First-principles data

Formula & System & Theory & Tr(κ$_{L}$)/3 at 300 K from DFT (r2SCAN) and the Boltzmann transport equation [W/(m K)] & Minimum over directions of the lattice thermal conductivity κ$_{l}$ at 300 K from r2SCAN Boltzmann transport [W/(m K)] & Ratio of κ$_{L}$ in the most conductive direction to that in the least conductive at 300 K (Boltzmann transport, r²SCAN) & Mean fractional phonon linewidth ⟨Γ/ω⟩ at T = 300 K from r²SCAN [%] & Ratio of coherence conductivity κ$_{c}$ to total lattice thermal conductivity κ$_{L}$ at 300 K (BTE with the r2SCAN functional) [%] \\
\hline
wayneburnhamite (Ca$_{2}$Pb$_{3}$Si$_{3}$O$_{11}$) & temperature: 300 & Boltzmann equation in r²SCAN & 0.69 & 0.61 & 1.37 & 6.8 & 67.29 \\